According to transition-state theory on rev-vdW-DF2//r2SCAN+rVV10 (no better than guessing on published processes), the initial uptake of trichloro(cyclopentadienyl)hafnium after the inhibitor aniline (100 Pa; a full layer wherever it stays) on bare W(110) versus amorphous Si3N4 with 4.3 NH2 and 4.3 NH per nm² (precursor partial pressure 10 Pa) (remark: this method missed its lab check on sticking probabilities; first steps on ideal surfaces, not a film's selectivity; one patch of a glass that a learned potential made; the limits are for a further step that takes 1 s or no time; the slab has a lower form; this approach missed its lab check on selectivity; uptake on W(110) may be too high) has a lower limit of log10 r_uptake(W(110)) − log10 r_uptake(Si3N4) at 150 °C of 0.1, a lower limit of log10 r_uptake(W(110)) − log10 r_uptake(Si3N4) at 250 °C of 0.4, a lower limit of log10 r_uptake(W(110)) − log10 r_uptake(Si3N4) at 350 °C of 0.6, an upper bound on log10 of the uptake-rate ratio, W(110) to Si3N4, at 150 °C of 2.1, an upper bound on log10 of the uptake-rate ratio, W(110) to Si3N4, at 250 °C of 3.0 and an upper bound on log10 of the uptake-rate ratio, W(110) to Si3N4, at 350 °C of 3.6.